Relaxed structures from a DFT study of N2O adsorbed on bare GaAs(110)

They can include metastable forms and reference structures, such as a clean host or a free molecule. Learned potentials proposed many of the starting structures, and made any amorphous part.

A slab (30 As, 30 Ga, 2 N and 1 O atoms), relaxed in r2SCAN+rVV10 with the first 24 atoms held:
63
Lattice="11.9803 0 0 0 11.2952 0 0 0 25" pbc="T T F"
As 1.997 1.584 5
As 5.99 1.583 5.001
As 9.984 1.584 5
As 1.997 7.231 5
As 5.99 7.231 5
As 9.984 7.231 5
Ga 0 0.397 5.671
Ga 3.993 0.396 5.671
Ga 7.987 0.396 5.671
Ga 0 6.044 5.671
Ga 3.993 6.044 5.671
Ga 7.987 6.044 5.671
Ga 1.996 2.787 7.159
Ga 5.99 2.787 7.159
Ga 9.984 2.787 7.159
As 0 4.211 7.239
As 3.993 4.21 7.239
As 7.987 4.21 7.239
Ga 1.997 8.434 7.158
Ga 5.99 8.434 7.159
Ga 9.984 8.434 7.158
As 0 9.858 7.238
As 3.994 9.858 7.238
As 7.987 9.858 7.238
As 1.996 1.431 9.232
As 5.99 1.431 9.232
As 9.984 1.43 9.231
Ga -0.001 5.648 9.231
Ga 3.993 5.643 9.234
Ga 7.988 5.647 9.231
As 1.998 7.079 9.23
As 5.989 7.078 9.231
As 9.984 7.082 9.231
Ga 0.001 11.292 9.233
Ga 3.994 11.292 9.234
Ga 7.986 11.292 9.233
As 0.001 4.209 11.221
As 3.993 4.199 11.223
As 7.986 4.209 11.221
As 0.002 9.859 11.231
As 3.994 9.865 11.224
As 7.985 9.859 11.231
Ga 1.993 2.779 11.309
Ga 5.994 2.779 11.309
Ga 9.984 2.789 11.299
Ga 2.002 8.438 11.297
Ga 5.985 8.438 11.297
Ga 9.984 8.439 11.301
Ga 0.002 0.403 12.795
Ga 7.985 0.403 12.795
Ga 3.994 6.032 12.785
Ga 7.996 6.04 12.787
Ga 11.971 6.04 12.787
Ga 3.994 0.346 12.871
As 1.995 7.219 13.45
As 5.992 7.219 13.45
As 1.993 1.591 13.463
As 5.994 1.591 13.463
As 9.984 1.59 13.459
As 9.984 7.236 13.464
N 3.995 10.138 14.843
N 3.995 9.292 15.586
O 3.995 8.414 16.359

A slab (30 As, 30 Ga, 2 N and 1 O atoms), relaxed in r2SCAN+rVV10 with the first 24 atoms held:
63
Lattice="11.9803 0 0 0 11.2952 0 0 0 25" pbc="T T F"
As 1.997 1.584 5
As 5.99 1.583 5.001
As 9.984 1.584 5
As 1.997 7.231 5
As 5.99 7.231 5
As 9.984 7.231 5
Ga 0 0.397 5.671
Ga 3.993 0.396 5.671
Ga 7.987 0.396 5.671
Ga 0 6.044 5.671
Ga 3.993 6.044 5.671
Ga 7.987 6.044 5.671
Ga 1.996 2.787 7.159
Ga 5.99 2.787 7.159
Ga 9.984 2.787 7.159
As 0 4.211 7.239
As 3.993 4.21 7.239
As 7.987 4.21 7.239
Ga 1.997 8.434 7.158
Ga 5.99 8.434 7.159
Ga 9.984 8.434 7.158
As 0 9.858 7.238
As 3.994 9.858 7.238
As 7.987 9.858 7.238
As 1.996 1.431 9.232
As 5.989 1.429 9.229
As 9.984 1.43 9.231
Ga 0 5.646 9.233
Ga 3.991 5.645 9.232
Ga 7.989 5.648 9.231
As 1.996 7.081 9.233
As 5.99 7.079 9.231
As 9.985 7.082 9.232
Ga 0.001 11.291 9.234
Ga 3.992 11.291 9.233
Ga 7.987 11.291 9.234
As 0.001 4.209 11.225
As 3.989 4.205 11.222
As 7.988 4.209 11.221
As 0.001 9.859 11.231
As 3.993 9.864 11.225
As 7.986 9.86 11.234
Ga 1.993 2.779 11.308
Ga 5.99 2.789 11.294
Ga 9.985 2.787 11.3
Ga 2.001 8.438 11.305
Ga 5.985 8.438 11.299
Ga 9.983 8.437 11.304
Ga 0.004 0.399 12.799
Ga 3.995 0.369 12.838
Ga 7.993 0.405 12.798
Ga 3.983 6.039 12.786
Ga 7.994 6.041 12.788
Ga 11.979 6.044 12.79
As 5.988 7.215 13.449
As 1.998 1.588 13.467
As 5.996 1.6 13.45
As 9.989 1.591 13.464
As 1.994 7.231 13.464
As 9.983 7.233 13.464
O 4.176 10.113 14.907
N 5.238 10.098 15.44
N 6.246 10.089 15.932

A slab (30 As, 30 Ga, 2 N and 1 O atoms), relaxed in r2SCAN+rVV10 with the first 24 atoms held:
63
Lattice="11.9803 0 0 0 11.2952 0 0 0 25" pbc="T T F"
As 1.997 1.584 5
As 5.99 1.583 5.001
As 9.984 1.584 5
As 1.997 7.231 5
As 5.99 7.231 5
As 9.984 7.231 5
Ga 0 0.397 5.671
Ga 3.993 0.396 5.671
Ga 7.987 0.396 5.671
Ga 0 6.044 5.671
Ga 3.993 6.044 5.671
Ga 7.987 6.044 5.671
Ga 1.996 2.787 7.159
Ga 5.99 2.787 7.159
Ga 9.984 2.787 7.159
As 0 4.211 7.239
As 3.993 4.21 7.239
As 7.987 4.21 7.239
Ga 1.997 8.434 7.158
Ga 5.99 8.434 7.159
Ga 9.984 8.434 7.158
As 0 9.858 7.238
As 3.994 9.858 7.238
As 7.987 9.858 7.238
As 1.996 1.429 9.23
As 5.99 1.43 9.231
As 9.984 1.431 9.231
Ga 0 5.647 9.232
Ga 3.992 5.647 9.231
Ga 7.988 5.643 9.234
As 1.996 7.082 9.231
As 5.991 7.078 9.231
As 9.983 7.08 9.233
Ga 3.994 11.292 9.233
Ga 7.988 11.292 9.233
Ga 11.979 11.291 9.234
As 3.993 4.209 11.222
As 7.989 4.202 11.225
As 11.979 4.21 11.223
As 3.995 9.858 11.231
As 7.989 9.865 11.222
As 11.979 9.858 11.231
Ga 1.995 2.789 11.298
Ga 5.987 2.784 11.302
Ga 9.988 2.78 11.307
Ga 1.996 8.437 11.303
Ga 5.997 8.439 11.298
Ga 9.979 8.437 11.304
Ga 3.992 0.403 12.794
Ga 11.979 0.401 12.796
Ga 0 6.044 12.789
Ga 3.984 6.041 12.787
Ga 7.992 6.037 12.786
Ga 7.995 0.349 12.861
As 5.989 7.217 13.449
As 1.996 1.59 13.46
As 5.989 1.591 13.456
As 9.988 1.592 13.463
As 1.995 7.234 13.464
As 9.983 7.228 13.463
N 7.842 10.146 14.852
N 6.957 9.96 15.527
O 6.035 9.767 16.221

A slab (30 As, 30 Ga, 2 N and 1 O atoms), relaxed in r2SCAN+rVV10 with the first 24 atoms held:
63
Lattice="11.9803 0 0 0 11.2952 0 0 0 25" pbc="T T F"
As 1.997 1.584 5
As 5.99 1.583 5.001
As 9.984 1.584 5
As 1.997 7.231 5
As 5.99 7.231 5
As 9.984 7.231 5
Ga 0 0.397 5.671
Ga 3.993 0.396 5.671
Ga 7.987 0.396 5.671
Ga 0 6.044 5.671
Ga 3.993 6.044 5.671
Ga 7.987 6.044 5.671
Ga 1.996 2.787 7.159
Ga 5.99 2.787 7.159
Ga 9.984 2.787 7.159
As 0 4.211 7.239
As 3.993 4.21 7.239
As 7.987 4.21 7.239
Ga 1.997 8.434 7.158
Ga 5.99 8.434 7.159
Ga 9.984 8.434 7.158
As 0 9.858 7.238
As 3.994 9.858 7.238
As 7.987 9.858 7.238
Ga 11.962 0.001 9.216
As 1.996 1.392 9.202
As 5.989 1.435 9.242
As 9.97 1.422 9.226
Ga 4.001 5.642 9.245
Ga 7.974 5.643 9.232
Ga 0.01 5.666 9.223
As 5.99 7.095 9.245
As 9.974 7.065 9.207
Ga 7.971 11.286 9.235
As 2.013 7.103 9.254
Ga 4.013 11.272 9.251
Ga 1.952 2.765 11.218
As 3.989 4.168 11.227
As 7.982 4.213 11.226
As 11.97 4.218 11.194
As 11.978 9.81 11.165
As 8 9.86 11.237
Ga 6.01 2.757 11.344
Ga 9.982 2.8 11.268
Ga 9.969 8.399 11.269
Ga 5.966 8.46 11.325
As 4.018 9.948 11.289
Ga 2.061 8.456 11.355
Ga 8.061 0.399 12.804
Ga 0.018 6.041 12.774
Ga 3.996 6.016 12.781
Ga 7.986 6.054 12.788
Ga 11.671 0.108 12.907
Ga 4.195 0.362 13.074
As 9.998 7.232 13.442
As 6.168 1.631 13.541
As 10.009 1.659 13.487
As 2.371 1.913 13.463
As 2.011 7.203 13.48
As 5.983 7.22 13.464
N 1.386 0.257 13.834
N 1.968 10.544 14.347
O 3.248 10.59 14.494

A slab (30 As, 30 Ga, 2 N and 1 O atoms), relaxed in r2SCAN+rVV10 with the first 24 atoms held:
63
Lattice="11.9803 0 0 0 11.2952 0 0 0 25" pbc="T T F"
As 1.997 1.584 5
As 5.99 1.583 5.001
As 9.984 1.584 5
As 1.997 7.231 5
As 5.99 7.231 5
As 9.984 7.231 5
Ga 0 0.397 5.671
Ga 3.993 0.396 5.671
Ga 7.987 0.396 5.671
Ga 0 6.044 5.671
Ga 3.993 6.044 5.671
Ga 7.987 6.044 5.671
Ga 1.996 2.787 7.159
Ga 5.99 2.787 7.159
Ga 9.984 2.787 7.159
As 0 4.211 7.239
As 3.993 4.21 7.239
As 7.987 4.21 7.239
Ga 1.997 8.434 7.158
Ga 5.99 8.434 7.159
Ga 9.984 8.434 7.158
As 0 9.858 7.238
As 3.994 9.858 7.238
As 7.987 9.858 7.238
As 5.991 1.326 9.147
As 1.992 1.398 9.248
As 9.989 1.399 9.249
Ga -0.001 5.685 9.241
Ga 3.958 5.702 9.184
Ga 8.021 5.701 9.185
As 5.989 7.09 9.203
As 1.991 7.144 9.261
As 9.988 7.143 9.26
Ga 0 11.233 9.283
Ga 3.979 11.229 9.277
Ga 8.004 11.23 9.273
Ga 5.988 2.885 10.97
As 3.999 4.259 11.093
As 7.98 4.256 11.094
Ga 2.005 2.852 11.248
As 11.978 4.257 11.233
Ga 9.973 2.846 11.254
Ga 5.992 8.311 11.342
As 0 9.793 11.325
As 4.046 9.873 11.383
As 7.937 9.873 11.369
Ga 2.046 8.376 11.452
Ga 9.935 8.376 11.451
O 5.992 6.881 12.579
Ga 11.977 0.414 12.791
Ga 8.054 0.547 12.842
Ga 3.917 0.564 12.832
Ga 0.003 6.034 12.92
Ga 4.432 5.692 13.033
Ga 7.549 5.689 13.033
As 5.987 1.904 13.242
As 1.933 1.717 13.469
As 10.039 1.71 13.475
As 2.216 7.059 13.522
As 9.769 7.057 13.52
As 5.989 4.232 14.477
N 6.945 9.544 14.956
N 6.493 8.608 15.294

A slab (30 As and 30 Ga atoms), relaxed in r2SCAN+rVV10 with the first 24 atoms held:
60
Lattice="11.9803 0 0 0 11.2952 0 0 0 25" pbc="T T F"
As 1.997 1.584 5
As 5.99 1.583 5.001
As 9.984 1.584 5
As 1.997 7.231 5
As 5.99 7.231 5
As 9.984 7.231 5
Ga 0 0.397 5.671
Ga 3.993 0.396 5.671
Ga 7.987 0.396 5.671
Ga 0 6.044 5.671
Ga 3.993 6.044 5.671
Ga 7.987 6.044 5.671
Ga 1.996 2.787 7.159
Ga 5.99 2.787 7.159
Ga 9.984 2.787 7.159
As 0 4.211 7.239
As 3.993 4.21 7.239
As 7.987 4.21 7.239
Ga 1.997 8.434 7.158
Ga 5.99 8.434 7.159
Ga 9.984 8.434 7.158
As 0 9.858 7.238
As 3.994 9.858 7.238
As 7.987 9.858 7.238
As 5.99 1.324 9.145
As 1.999 1.383 9.239
As 9.982 1.384 9.239
Ga 0 5.699 9.227
Ga 3.991 5.734 9.156
Ga 7.99 5.734 9.155
As 5.99 7.14 9.247
As 1.997 7.147 9.263
As 9.983 7.147 9.263
Ga 0 11.232 9.282
Ga 3.991 11.207 9.294
Ga 7.99 11.207 9.294
Ga 5.99 2.871 10.98
As 3.995 4.248 11.046
As 7.985 4.248 11.046
Ga 1.998 2.835 11.231
Ga 9.982 2.835 11.231
As 0 4.252 11.204
As 0 9.799 11.333
Ga 2.072 8.419 11.433
Ga 9.908 8.419 11.433
As 4.122 9.832 11.381
As 7.859 9.833 11.381
Ga 5.991 8.015 11.644
Ga 0 0.434 12.78
Ga 3.911 0.53 12.796
Ga 8.07 0.531 12.796
Ga 0 6.02 12.876
Ga 4.258 5.628 13.018
Ga 7.722 5.629 13.017
As 5.99 1.9 13.249
As 1.949 1.719 13.455
As 10.032 1.72 13.456
As 2.181 7.069 13.519
As 9.799 7.069 13.52
As 5.991 4.34 14.398
